Relaxed structures from a DFT study of interstitial H in amorphous In-Nb oxide (In:Nb = 5:1)

They can include metastable forms and reference structures, such as a clean host or a free molecule. Learned potentials proposed many of the starting structures, and made any amorphous part.

A periodic cell (HIn50Nb10O100, charge +1), relaxed in r2SCAN:
161
Lattice="12.9982 0 0 0 12.9982 0 0 0 12.9982" pbc="T T T"
O 5.604 12.273 0.023
In 11.25 12.461 0.241
O 10.139 1.238 0.418
O 2.376 8.98 0.449
O 4.269 3.868 0.699
In 8.394 4.143 0.742
In 0.9 7.485 0.661
Nb 3.774 12.688 0.74
O 8.072 12.173 0.817
Nb 6.852 0.507 1.036
In 5.545 5.761 1.106
O 6.556 7.654 1.186
O 2.162 0.36 1.302
In 1.101 2.083 1.304
O 1.64 5.654 1.415
In 11.089 8.987 1.366
In 5.271 9.361 1.39
O 10.551 10.973 1.465
O 4.889 1.086 1.611
O 11.979 6.97 1.573
O 7.528 2.427 1.677
In 12.165 4.903 1.651
O 9.037 8.563 1.713
O 3.876 11.068 1.747
O 12.398 0.506 1.804
O 0.876 10.806 2.007
In 10.884 2.062 2.119
In 8.543 10.646 2.1
O 10.113 4.142 2.164
O 7.344 5.309 2.296
O 12.676 3.089 2.369
In 4.29 2.927 2.532
In 2.468 9.672 2.691
O 4.506 5.221 2.936
O 1.296 7.911 2.881
O 4.114 8.261 2.928
O 6.54 10.158 2.939
O 7 0.289 2.998
O 2.341 2.632 3.018
In 8.138 7.242 3.013
In 2.74 6.373 3.125
In 0.054 12.193 3.268
O 11.359 9.089 3.455
In 12.358 7.357 3.693
In 7.7 2.152 3.8
O 9.847 1.93 3.901
O 12.167 5.277 4.045
O 5.637 2.831 4.119
O 8.873 11.421 4.071
In 6.248 5.087 4.177
In 10.122 4.477 4.336
O 9.723 6.582 4.309
O 6.593 7.178 4.36
In 6.779 11.873 4.489
O 1.755 12.789 4.502
O 3.466 10.345 4.582
O 11.561 11.928 4.631
In 5.331 8.807 4.688
In 1.542 2.07 4.787
O 8.065 4.021 4.933
In 9.87 0.11 4.967
O 12.53 1.43 5.031
O 2.27 5.527 4.976
In 10.495 10.165 4.961
O 4.931 12.855 5.234
Nb 3.219 11.972 5.432
O 7.833 0.773 5.545
O 0.333 7.529 5.503
O 8.65 9.041 5.616
In 5.007 1.893 5.878
In 0.254 5.351 5.907
O 6.36 10.299 5.889
O 5.476 4.883 6.1
O 2.99 1.804 6.269
O 0.705 3.388 6.318
In 9.871 7.387 6.279
O 10.979 3.71 6.352
In 3.666 5.865 6.427
O 4.342 7.84 6.411
Nb 11.883 2.026 6.637
O 11.509 9.156 6.609
O 9.726 11.008 6.826
O 10.319 0.978 6.889
In 7.306 4.383 6.995
O 11.558 6.282 7.085
O 2.971 11.584 7.146
Nb 7.949 10.039 7.154
O 8.634 5.987 7.289
Nb 0.198 8.03 7.323
H 6.328 12.116 7.288
O 6.207 2.439 7.442
In 8.248 1.208 7.614
O 1.534 9.243 7.552
O 7.236 12.033 7.61
O 1.245 6.471 7.824
In 1.84 2.763 8.017
O 3.292 4.535 7.973
O 9.327 8.528 8.045
O 12.976 1.569 8.096
O 6.788 8.761 8.137
O 8.733 3.344 8.202
In 10.39 4.838 8.177
In 4.735 8.494 8.313
Nb 10.791 10.129 8.373
O 11.93 11.531 8.708
In 4.833 3.501 8.931
O 12.147 8.603 8.859
In 8.003 7.164 9.021
In 2.186 10.549 8.976
O 8.878 10.715 8.984
O 6.412 5.122 9.073
O 3.393 1.906 9.182
O 1.129 3.974 9.583
In 2.223 5.701 9.584
O 1.757 12.387 9.608
O 8.443 1.049 9.689
O 3.922 7.1 9.715
O 4.039 9.856 9.659
O 9.179 5.667 9.949
O 11.349 4.362 9.987
In 12.756 12.985 10.045
In 7.878 3.88 10.129
O 4.739 12.716 10.058
O 6.15 2.609 10.25
In 6.611 0.495 10.442
O 10.627 9.844 10.39
Nb 2.952 0.673 10.58
O 11.608 1.547 10.77
O 3.996 4.401 10.836
O 6.981 7.423 10.835
O 1.441 9.51 10.787
O 7.114 11.437 10.815
In 5.433 6.016 10.921
In 12.404 8.81 10.906
Nb 8.932 10.834 10.935
O 1.285 1.402 10.95
In 12.916 3.17 11.06
In 5.066 10.987 11.202
O 11.43 7.016 11.33
In 9.655 1.508 11.404
Nb 10.566 5.437 11.47
O 9.862 12.318 11.519
O 1.695 6.595 11.55
In 3.208 8.272 11.561
O 9.137 3.527 11.747
O 12.755 11.899 11.934
O 3.848 1.339 12.143
O 3.014 11.863 12.074
In 5.304 2.923 12.169
O 7.028 1.47 12.342
O 4.947 9.305 12.331
O 8.693 9.575 12.264
O 6.58 4.713 12.414
O 11.701 4.419 12.613
In 2.668 4.918 12.646
O 1.242 3.403 12.728
O 4.214 6.537 12.658
In 7.987 7.701 12.668
O 9.212 6.009 12.834
In 1.239 10.713 12.77
O 12.63 9.1 12.961

A periodic cell (HIn50Nb10O100, charge +1), relaxed in HSE06:
161
Lattice="12.9982 0 0 0 12.9982 0 0 0 12.9982" pbc="T T T"
O 5.593 12.276 0.06
In 11.255 12.456 0.261
O 10.216 1.259 0.372
O 2.367 8.982 0.449
O 4.266 3.864 0.704
In 8.361 4.126 0.721
In 0.922 7.478 0.679
Nb 3.756 12.698 0.738
O 8.073 12.235 0.873
Nb 6.819 0.52 1.065
In 5.546 5.767 1.098
O 6.557 7.66 1.158
O 2.174 0.417 1.293
In 1.11 2.135 1.306
O 1.758 5.711 1.399
In 11.097 8.978 1.394
In 5.285 9.38 1.39
O 10.542 10.951 1.438
O 4.865 1.093 1.615
In 12.013 4.914 1.633
O 12.012 6.964 1.592
O 7.537 2.408 1.688
O 9.045 8.562 1.702
O 3.861 11.09 1.745
O 12.395 0.504 1.833
O 0.887 10.823 2.024
In 10.882 2.043 2.118
In 8.553 10.657 2.089
O 10.063 4.125 2.18
O 12.639 3.128 2.294
O 7.344 5.319 2.279
In 4.283 2.932 2.536
In 2.479 9.689 2.684
O 4.532 5.229 2.931
O 1.326 7.925 2.893
O 4.13 8.293 2.932
O 6.571 10.188 2.882
O 6.943 0.299 3.032
O 2.333 2.657 3.032
In 8.123 7.252 2.989
In 2.78 6.393 3.124
In 0.078 12.215 3.288
O 11.336 9.05 3.479
In 12.424 7.374 3.697
In 7.696 2.138 3.81
O 9.831 1.877 3.869
O 5.624 2.827 4.123
O 12.129 5.312 4.054
O 8.88 11.416 4.074
In 6.269 5.09 4.159
In 10.096 4.505 4.346
O 9.643 6.569 4.327
O 6.577 7.189 4.32
In 6.781 11.838 4.47
O 1.779 12.791 4.521
O 3.453 10.335 4.591
O 11.562 11.922 4.618
In 5.312 8.779 4.723
In 1.573 2.075 4.804
O 8.061 4.004 4.925
In 9.868 0.099 4.963
O 12.564 1.452 5.011
O 2.286 5.586 4.981
In 10.515 10.164 4.984
O 4.926 12.824 5.268
Nb 3.221 11.947 5.44
O 0.323 7.529 5.535
O 7.848 0.785 5.569
O 8.671 9.046 5.632
In 5.025 1.858 5.872
In 0.246 5.37 5.895
O 6.377 10.269 5.858
O 5.514 4.935 6.078
O 3.014 1.865 6.274
O 0.716 3.423 6.3
O 10.98 3.705 6.339
In 9.855 7.376 6.278
In 3.698 5.856 6.416
O 4.345 7.835 6.447
Nb 11.901 2.038 6.603
O 11.507 9.159 6.637
O 10.35 0.985 6.86
O 9.734 10.981 6.855
In 7.3 4.377 6.989
O 11.533 6.279 7.076
O 2.952 11.568 7.136
Nb 7.963 10.018 7.155
O 8.629 5.975 7.294
Nb 0.171 8.033 7.349
H 6.359 12.062 7.255
O 6.186 2.46 7.431
In 8.285 1.211 7.611
O 1.473 9.258 7.581
O 7.266 11.98 7.568
O 1.191 6.496 7.877
O 12.993 1.601 8.035
In 1.843 2.793 8.007
O 3.307 4.563 7.98
O 9.322 8.519 8.046
O 6.799 8.752 8.129
O 8.731 3.335 8.18
In 10.391 4.827 8.165
In 4.76 8.486 8.342
Nb 10.783 10.115 8.396
O 11.905 11.511 8.741
In 4.827 3.489 8.936
O 12.12 8.593 8.88
In 8.015 7.153 9.018
In 2.19 10.535 8.991
O 8.873 10.687 8.999
O 6.412 5.093 9.076
O 3.374 1.907 9.187
O 1.15 3.98 9.583
In 2.221 5.719 9.58
O 4.048 9.866 9.649
O 1.764 12.37 9.623
O 8.429 1.063 9.688
O 3.937 7.104 9.727
O 9.174 5.64 9.935
O 11.343 4.354 9.974
In 7.878 3.847 10.1
O 4.742 12.726 10.084
In 12.772 12.941 10.078
O 6.146 2.605 10.254
O 10.617 9.837 10.409
In 6.61 0.51 10.483
Nb 2.95 0.678 10.579
O 11.637 1.543 10.703
O 4.016 4.391 10.841
O 6.996 7.392 10.823
O 1.428 9.499 10.8
O 7.116 11.458 10.825
O 1.291 1.385 10.949
In 5.444 5.999 10.913
In 12.389 8.792 10.922
Nb 8.925 10.833 10.932
In 12.932 3.168 11.04
In 5.066 10.999 11.208
O 11.413 6.988 11.311
In 9.707 1.501 11.369
Nb 10.551 5.424 11.442
O 1.723 6.59 11.539
O 9.85 12.307 11.527
In 3.216 8.258 11.579
O 9.115 3.496 11.726
O 12.754 11.889 11.964
O 3.839 1.335 12.128
O 2.998 11.874 12.094
In 5.285 2.928 12.167
O 8.642 9.576 12.234
O 4.921 9.333 12.342
O 6.956 1.477 12.379
O 6.571 4.704 12.437
O 11.672 4.42 12.589
In 2.686 4.924 12.638
O 4.245 6.535 12.634
O 1.246 3.421 12.707
In 7.99 7.69 12.653
O 9.205 5.991 12.808
In 1.237 10.695 12.772
O 12.624 9.066 12.974

A periodic cell (In50Nb10O100), relaxed in r2SCAN:
160
Lattice="12.9982 0 0 0 12.9982 0 0 0 12.9982" pbc="T T T"
O 5.596 12.263 0.049
In 11.196 12.43 0.274
O 10.127 1.238 0.403
O 2.363 8.969 0.444
O 4.256 3.86 0.7
In 8.395 4.128 0.731
In 0.879 7.497 0.683
Nb 3.772 12.662 0.761
O 8.055 12.157 0.881
Nb 6.836 0.482 1.125
In 5.535 5.726 1.093
O 6.543 7.59 1.142
O 2.154 0.339 1.335
In 1.106 2.068 1.281
O 1.622 5.655 1.409
In 11.054 8.998 1.379
In 5.263 9.306 1.352
O 10.484 10.973 1.524
In 12.185 4.903 1.637
O 11.959 6.966 1.579
O 4.867 1.068 1.651
O 7.546 2.399 1.689
O 9.019 8.55 1.696
O 3.866 11.035 1.74
O 12.384 0.505 1.786
O 0.871 10.796 2.005
In 10.886 2.079 2.084
O 10.118 4.152 2.142
In 8.47 10.648 2.223
O 12.684 3.083 2.348
O 7.34 5.27 2.285
In 4.27 2.923 2.538
In 2.461 9.661 2.704
O 4.495 5.216 2.931
O 1.277 7.903 2.883
O 4.097 8.241 2.929
O 6.545 9.977 2.878
O 2.319 2.652 3.009
In 8.138 7.218 2.989
O 6.965 0.249 3.084
In 2.73 6.371 3.132
In 0.09 12.219 3.246
O 11.356 9.09 3.462
In 12.325 7.342 3.704
In 7.705 2.182 3.789
O 9.87 1.972 3.878
O 12.174 5.254 4.04
O 5.633 2.839 4.104
In 6.239 5.07 4.175
O 8.854 11.486 4.163
In 10.128 4.47 4.329
O 9.743 6.582 4.292
O 6.621 7.129 4.36
O 1.753 12.859 4.487
In 5.403 8.806 4.61
O 3.379 10.388 4.566
O 11.588 11.939 4.594
In 1.516 2.112 4.784
In 9.934 0.162 4.946
O 8.068 4.044 4.931
In 6.847 12.073 4.891
O 12.508 1.447 5.046
O 2.278 5.496 4.974
In 10.525 10.182 4.975
O 4.88 12.943 5.271
Nb 3.196 12.007 5.426
O 7.886 0.95 5.539
O 0.35 7.509 5.491
O 8.693 9.085 5.594
O 6.292 10.233 5.829
In 4.973 1.985 5.9
In 0.254 5.359 5.912
O 5.453 4.81 6.096
O 2.96 1.885 6.279
O 0.672 3.399 6.331
In 9.838 7.401 6.269
O 10.948 3.701 6.365
In 3.672 5.86 6.43
O 4.372 7.812 6.383
O 11.578 9.137 6.609
Nb 11.879 2.037 6.663
O 10.336 0.956 6.902
O 9.873 10.981 6.855
In 7.304 4.357 7.003
O 11.531 6.282 7.063
Nb 7.953 10.134 7.138
O 2.866 11.624 7.129
O 7.473 11.975 7.171
O 8.6 5.995 7.288
Nb 0.206 8.027 7.316
O 6.193 2.436 7.473
In 8.253 1.136 7.628
O 1.586 9.19 7.566
O 1.224 6.429 7.803
In 1.834 2.777 8.021
O 3.293 4.535 7.983
O 12.982 1.576 8.112
O 9.386 8.519 8.066
O 8.727 3.331 8.232
In 10.365 4.851 8.17
O 6.803 8.826 8.151
In 4.747 8.532 8.265
Nb 10.818 10.103 8.373
O 11.998 11.478 8.754
O 12.182 8.571 8.875
In 4.828 3.488 8.95
In 8.012 7.216 9.011
In 2.162 10.559 8.959
O 8.881 10.735 8.981
O 6.386 5.109 9.073
O 3.369 1.909 9.212
O 1.132 3.972 9.6
In 2.219 5.708 9.569
O 4.026 9.874 9.623
O 1.757 12.385 9.643
O 8.416 0.972 9.694
O 3.917 7.119 9.692
O 9.172 5.687 9.948
O 11.345 4.37 9.973
In 7.859 3.912 10.14
O 4.72 12.729 10.095
In 12.748 12.962 10.08
O 6.154 2.6 10.273
O 10.621 9.835 10.402
In 6.589 0.496 10.521
Nb 2.938 0.675 10.607
O 11.587 1.548 10.73
O 3.99 4.4 10.84
O 6.979 7.409 10.826
O 1.429 9.524 10.796
O 7.09 11.424 10.805
In 5.414 6.028 10.904
In 12.397 8.816 10.919
Nb 8.922 10.825 10.918
O 1.257 1.382 11.002
In 12.903 3.162 11.054
In 5.045 10.973 11.188
O 11.437 7.011 11.346
In 9.644 1.491 11.386
Nb 10.567 5.436 11.459
O 1.681 6.594 11.53
In 3.177 8.266 11.54
O 9.843 12.307 11.539
O 9.13 3.509 11.736
O 12.724 11.893 11.972
O 3.002 11.858 12.093
O 3.827 1.34 12.174
In 5.302 2.909 12.185
O 8.671 9.554 12.227
O 4.92 9.284 12.3
O 6.99 1.454 12.402
O 6.58 4.696 12.401
O 11.695 4.404 12.603
In 2.657 4.924 12.634
O 1.232 3.412 12.726
O 4.197 6.528 12.651
In 7.992 7.685 12.658
O 9.211 5.991 12.823
In 1.228 10.714 12.782
O 12.604 9.108 12.978

A periodic cell (HIn50Nb10O100, charge -1), relaxed in r2SCAN:
161
Lattice="12.9982 0 0 0 12.9982 0 0 0 12.9982" pbc="T T T"
O 5.589 12.197 0.116
In 11.357 12.483 0.265
O 2.318 8.946 0.408
O 10.188 1.216 0.519
In 0.841 7.417 0.565
O 4.269 3.862 0.717
O 8.118 12.25 0.734
In 8.366 4.171 0.773
Nb 3.746 12.669 0.787
Nb 6.844 0.507 1.031
In 5.519 5.785 1.105
O 6.507 7.683 1.18
O 1.607 5.605 1.342
In 11.083 8.996 1.302
O 2.175 0.399 1.376
In 1.118 2.127 1.356
In 5.229 9.412 1.405
O 10.541 10.97 1.371
O 11.903 6.954 1.508
O 4.876 1.067 1.635
In 12.073 4.897 1.626
O 9.029 8.574 1.638
O 7.486 2.442 1.694
O 0.738 10.852 1.838
O 3.791 11.05 1.816
O 12.46 0.523 1.85
In 8.568 10.732 2.054
In 10.923 2.009 2.24
O 10.079 4.116 2.174
O 7.348 5.367 2.294
O 12.659 3.127 2.368
In 4.296 2.899 2.551
In 2.264 9.622 2.587
O 1.181 7.814 2.768
O 6.644 10.196 2.754
O 4.488 5.265 2.928
O 3.965 8.237 2.872
O 7.033 0.248 2.997
O 2.331 2.77 3.038
In 8.133 7.311 2.994
In 2.649 6.307 3.059
In 0.227 12.22 3.327
O 11.318 9.083 3.394
In 12.286 7.342 3.651
In 7.664 2.131 3.824
O 9.817 1.923 3.96
O 12.108 5.275 4.017
O 5.63 2.883 4.146
In 6.236 5.08 4.147
O 8.835 11.397 4.069
In 10.067 4.492 4.336
O 9.719 6.623 4.295
O 6.589 7.201 4.337
In 6.524 11.759 4.397
O 2.118 10.375 4.512
O 11.547 11.999 4.528
O 1.87 12.993 4.463
In 5.086 8.527 4.659
In 1.643 2.089 4.844
O 8.04 4.066 4.922
O 2.204 5.499 4.93
In 10.532 10.216 4.886
O 4.788 10.506 4.859
In 9.76 0.072 5.027
O 12.563 1.474 5.032
O 4.753 12.98 4.982
Nb 3.195 11.691 5.279
O 0.331 7.506 5.441
O 7.789 0.882 5.61
O 8.658 9.017 5.631
In 5.037 1.778 5.898
In 0.193 5.336 5.867
O 5.48 5.126 6.073
O 3.063 2.173 6.349
O 10.977 3.733 6.322
In 9.929 7.413 6.288
O 0.667 3.414 6.36
In 3.564 5.821 6.41
O 6.944 11.131 6.411
O 4.2 7.813 6.459
O 11.544 9.147 6.537
Nb 11.891 2.044 6.618
O 9.848 11.021 6.774
O 10.315 1.008 6.903
In 7.25 4.508 6.974
O 11.588 6.286 7.084
O 2.977 11.59 7.05
Nb 0.264 8.057 7.249
Nb 8.066 9.976 7.185
O 8.66 6.038 7.272
O 6.131 2.654 7.391
O 1.607 9.241 7.513
In 8.257 1.393 7.64
O 1.274 6.497 7.79
O 3.279 4.615 8.039
O 6.797 8.68 8.043
O 12.973 1.575 8.104
In 1.837 2.81 8.05
O 8.721 3.438 8.086
O 9.472 8.483 8.142
In 10.401 4.85 8.159
H 7.037 0.176 8.303
In 4.757 8.468 8.329
Nb 10.858 10.158 8.309
O 11.982 11.562 8.673
O 12.234 8.668 8.79
In 4.83 3.546 8.909
In 2.273 10.592 8.899
O 8.867 10.819 8.895
In 8.033 7.153 9.037
O 6.45 5.147 9.102
O 3.406 1.943 9.211
O 1.111 4.028 9.597
In 2.215 5.751 9.587
O 4.117 9.907 9.621
O 1.802 12.389 9.611
O 3.934 7.127 9.752
O 8.547 1.508 9.871
O 9.16 5.613 9.941
In 12.795 0.032 10.007
O 11.307 4.318 9.981
In 7.942 3.748 10.101
O 4.75 12.758 10.115
O 6.108 2.644 10.247
In 6.689 0.564 10.254
O 10.639 9.89 10.319
Nb 2.982 0.696 10.591
O 1.476 9.513 10.727
O 3.995 4.417 10.849
O 6.994 7.46 10.841
In 12.417 8.813 10.832
O 7.158 11.524 10.761
O 1.296 1.428 10.892
O 11.665 1.54 10.878
In 5.473 6.004 10.93
Nb 8.975 10.884 10.897
In 12.926 3.192 11.072
O 11.397 7.025 11.206
In 5.118 11.04 11.223
Nb 10.529 5.454 11.455
O 1.672 6.599 11.537
O 9.894 12.35 11.5
In 9.733 1.577 11.552
In 3.222 8.284 11.557
O 9.147 3.598 11.841
O 12.755 11.895 11.866
O 3.005 11.87 12.114
O 3.813 1.345 12.189
In 5.301 2.909 12.182
O 8.69 9.62 12.198
O 6.938 1.454 12.337
O 4.927 9.348 12.332
O 6.56 4.733 12.456
O 11.734 4.467 12.568
In 2.684 4.889 12.616
O 4.201 6.546 12.639
O 1.269 3.366 12.719
In 7.974 7.758 12.691
In 1.229 10.702 12.694
O 9.218 6.071 12.825
O 12.604 9.059 12.876

A periodic cell (HIn50Nb10O100, charge -1), relaxed in HSE06:
161
Lattice="12.9982 0 0 0 12.9982 0 0 0 12.9982" pbc="T T T"
O 5.582 12.211 0.125
In 11.363 12.47 0.292
O 2.309 8.95 0.403
O 10.26 1.231 0.48
In 0.861 7.415 0.579
O 4.268 3.855 0.714
In 8.34 4.157 0.757
O 8.114 12.297 0.792
Nb 3.737 12.679 0.766
Nb 6.819 0.521 1.048
In 5.524 5.794 1.095
O 6.509 7.692 1.15
O 2.19 0.444 1.337
O 1.709 5.658 1.329
In 11.085 8.986 1.333
In 1.123 2.164 1.351
In 5.245 9.431 1.396
O 10.535 10.951 1.364
O 11.937 6.952 1.528
O 4.859 1.074 1.624
In 11.951 4.909 1.609
O 9.033 8.571 1.638
O 7.492 2.425 1.7
O 0.753 10.866 1.849
O 3.786 11.069 1.789
O 12.463 0.524 1.878
In 8.572 10.742 2.06
In 10.928 2.002 2.232
O 10.037 4.108 2.189
O 12.631 3.161 2.297
O 7.347 5.376 2.277
In 4.287 2.901 2.543
In 2.283 9.643 2.576
O 6.652 10.218 2.73
O 1.211 7.833 2.776
O 4.509 5.273 2.914
O 3.98 8.264 2.867
O 6.983 0.254 3.019
O 2.327 2.758 3.049
In 8.119 7.315 2.98
In 2.69 6.333 3.057
In 0.229 12.225 3.338
O 11.295 9.046 3.424
In 12.352 7.359 3.656
In 7.66 2.114 3.83
O 9.807 1.877 3.918
O 12.073 5.307 4.023
O 5.617 2.881 4.135
In 6.252 5.082 4.127
O 8.852 11.39 4.073
In 10.042 4.52 4.343
O 9.641 6.608 4.32
O 6.56 7.216 4.293
In 6.532 11.757 4.409
O 2.179 10.363 4.506
O 11.555 11.979 4.534
O 1.877 12.971 4.476
In 5.071 8.532 4.667
In 1.647 2.064 4.845
O 8.032 4.046 4.911
O 2.225 5.561 4.934
In 10.541 10.208 4.915
O 4.817 10.511 4.869
In 9.774 0.068 5.011
O 12.577 1.488 5.02
O 4.754 12.975 5.034
Nb 3.212 11.682 5.289
O 0.319 7.5 5.477
O 7.826 0.886 5.615
O 8.666 9.013 5.656
In 5.016 1.795 5.889
In 0.186 5.351 5.852
O 5.511 5.142 6.047
O 3.05 2.196 6.34
O 0.663 3.442 6.337
O 10.963 3.718 6.315
In 9.909 7.398 6.295
In 3.606 5.813 6.394
O 6.979 11.116 6.416
O 4.221 7.807 6.476
Nb 11.901 2.053 6.596
O 11.535 9.142 6.569
O 9.853 10.991 6.808
O 10.344 1.006 6.881
In 7.245 4.487 6.973
O 2.978 11.559 7.04
O 11.56 6.271 7.073
Nb 8.078 9.964 7.197
O 8.649 6.018 7.283
Nb 0.234 8.056 7.28
O 6.09 2.67 7.381
O 1.537 9.264 7.532
In 8.293 1.373 7.639
O 1.219 6.53 7.858
In 1.831 2.836 8.032
O 3.289 4.641 8.035
O 12.985 1.601 8.054
O 8.71 3.417 8.081
O 6.806 8.679 8.053
In 10.393 4.834 8.151
O 9.464 8.47 8.15
H 7.06 0.191 8.3
In 4.778 8.465 8.343
Nb 10.85 10.14 8.338
O 11.958 11.539 8.708
O 12.204 8.653 8.817
In 4.821 3.539 8.919
In 2.272 10.582 8.906
O 8.87 10.794 8.914
In 8.041 7.14 9.037
O 6.447 5.122 9.107
O 3.383 1.945 9.206
O 1.135 4.027 9.599
In 2.216 5.764 9.585
O 4.117 9.913 9.603
O 1.805 12.379 9.609
O 3.947 7.133 9.759
O 8.546 1.502 9.889
O 9.156 5.59 9.932
O 11.308 4.322 9.969
In 12.806 12.996 10.033
In 7.939 3.728 10.092
O 4.752 12.764 10.118
O 6.106 2.639 10.248
In 6.689 0.571 10.275
O 10.626 9.877 10.341
Nb 2.981 0.701 10.579
O 1.461 9.506 10.741
O 11.683 1.548 10.807
O 7.01 7.428 10.835
O 7.161 11.537 10.764
O 1.303 1.406 10.899
O 4.01 4.414 10.85
In 5.482 5.993 10.923
In 12.401 8.795 10.853
Nb 8.969 10.883 10.9
In 12.942 3.191 11.055
O 11.386 7 11.203
In 5.118 11.051 11.217
Nb 10.518 5.441 11.434
In 9.777 1.576 11.527
O 1.696 6.597 11.532
O 9.884 12.333 11.513
In 3.225 8.274 11.568
O 9.137 3.583 11.832
O 12.755 11.896 11.898
O 2.993 11.882 12.115
O 3.813 1.342 12.157
In 5.291 2.91 12.177
O 8.647 9.624 12.179
O 4.902 9.376 12.333
O 6.895 1.454 12.36
O 6.554 4.724 12.47
O 11.711 4.468 12.551
In 2.701 4.896 12.608
O 4.229 6.546 12.617
O 1.271 3.386 12.703
In 7.984 7.751 12.68
In 1.23 10.692 12.693
O 9.219 6.062 12.804
O 12.594 9.034 12.894

A periodic cell (HIn50Nb10O100, charge +1), relaxed in r2SCAN:
161
Lattice="12.9982 0 0 0 12.9982 0 0 0 12.9982" pbc="T T T"
O 5.601 12.264 0.056
In 11.281 12.482 0.231
O 10.19 1.272 0.388
O 2.3 8.957 0.428
In 0.824 7.422 0.576
O 4.307 3.882 0.736
In 8.406 4.143 0.754
O 8.093 12.229 0.794
Nb 3.776 12.664 0.791
Nb 6.86 0.531 1.065
In 5.525 5.773 1.118
O 6.521 7.672 1.191
In 1.099 2.104 1.345
In 11.07 8.99 1.31
O 2.203 0.402 1.378
O 1.564 5.586 1.361
In 5.254 9.402 1.418
O 10.534 10.972 1.399
O 11.907 6.953 1.529
O 9.013 8.569 1.646
O 4.906 1.064 1.655
O 7.533 2.436 1.7
In 12.133 4.889 1.655
O 12.422 0.524 1.789
O 3.842 11.053 1.825
O 0.774 10.864 1.877
In 8.565 10.699 2.087
In 10.878 2.028 2.153
O 10.091 4.125 2.179
O 7.336 5.318 2.282
O 12.649 3.092 2.39
In 4.3 2.897 2.558
In 2.292 9.614 2.574
O 1.211 7.81 2.791
O 6.612 10.22 2.846
O 4.008 8.255 2.89
O 7.065 0.296 3.031
O 2.333 2.764 3.024
O 4.49 5.264 2.962
In 8.148 7.253 2.978
In 2.627 6.262 3.076
In 0.171 12.261 3.276
O 11.308 9.07 3.404
In 12.302 7.342 3.664
In 7.711 2.149 3.846
O 9.84 1.906 3.936
O 12.126 5.27 4.036
O 5.655 2.839 4.141
O 8.855 11.421 4.09
In 6.257 5.034 4.165
In 10.102 4.477 4.349
O 9.715 6.6 4.301
O 6.631 7.136 4.365
In 6.663 11.808 4.426
O 1.816 0.003 4.475
O 2.39 10.337 4.516
O 11.576 11.988 4.551
In 5.083 8.41 4.673
In 1.621 2.15 4.833
O 2.189 5.445 4.94
In 10.553 10.208 4.901
In 9.832 0.086 5.042
O 12.561 1.498 5.038
O 8.069 4.035 4.973
O 4.809 12.892 5.012
O 4.909 10.375 5.299
Nb 3.132 11.811 5.306
O 0.343 7.51 5.456
O 8.635 9.042 5.635
O 7.833 0.86 5.683
In 5.059 1.768 5.891
In 0.183 5.344 5.904
O 5.474 4.963 6.088
H 5.449 10.576 6.096
O 3.078 2.122 6.321
In 9.899 7.405 6.277
O 0.685 3.421 6.383
O 10.969 3.733 6.379
In 3.571 5.71 6.407
O 4.222 7.688 6.466
O 6.934 11.224 6.51
Nb 11.929 2.057 6.643
O 11.551 9.146 6.551
O 9.855 11.023 6.771
O 10.358 1.016 6.918
In 7.259 4.484 7.032
O 11.563 6.306 7.085
O 2.88 11.673 7.061
Nb 8.082 9.984 7.202
O 8.635 6.038 7.297
Nb 0.262 8.049 7.265
O 6.202 2.514 7.443
O 1.642 9.203 7.525
In 8.345 1.497 7.625
O 1.232 6.459 7.801
O 6.76 8.711 8.016
O 0.03 1.542 8.098
In 1.856 2.781 8.062
O 3.283 4.566 8.074
O 9.452 8.497 8.119
In 10.39 4.89 8.197
O 8.709 3.476 8.292
In 4.714 8.417 8.326
Nb 10.875 10.164 8.307
O 12.01 11.554 8.648
O 12.239 8.673 8.807
In 4.839 3.494 8.94
In 2.233 10.584 8.909
O 8.862 10.813 8.881
In 8.012 7.211 9.033
O 6.377 5.183 9.086
O 3.403 1.917 9.239
O 8.438 0.976 9.632
O 1.113 3.982 9.622
In 2.165 5.731 9.594
O 4.096 9.898 9.578
O 1.796 12.382 9.636
O 3.87 7.119 9.771
In 12.781 0.03 9.989
O 11.341 4.409 9.997
O 9.172 5.73 9.984
O 4.74 12.737 10.095
In 7.826 4.024 10.243
O 6.183 2.64 10.258
O 10.631 9.908 10.306
In 6.605 0.532 10.47
Nb 2.95 0.684 10.626
O 11.582 1.572 10.697
O 6.951 7.465 10.834
O 1.469 9.528 10.753
O 7.108 11.449 10.75
O 4.012 4.384 10.88
In 5.398 6.046 10.938
In 12.406 8.862 10.855
Nb 8.938 10.868 10.88
O 1.265 1.397 10.956
In 12.891 3.172 11.082
In 5.067 10.991 11.196
O 11.437 7.062 11.297
In 9.647 1.525 11.379
Nb 10.576 5.486 11.479
O 9.834 12.338 11.517
O 1.663 6.585 11.563
In 3.177 8.279 11.583
O 9.151 3.539 11.766
O 12.717 11.898 11.856
O 3.005 11.877 12.121
O 3.845 1.354 12.185
In 5.296 2.936 12.174
O 8.704 9.585 12.172
O 4.902 9.329 12.348
O 7.02 1.49 12.358
O 6.599 4.732 12.368
O 11.72 4.455 12.603
In 2.667 4.878 12.635
O 1.249 3.362 12.723
O 4.181 6.535 12.677
In 7.97 7.734 12.674
In 1.205 10.73 12.713
O 9.204 6.034 12.833
O 12.603 9.092 12.906
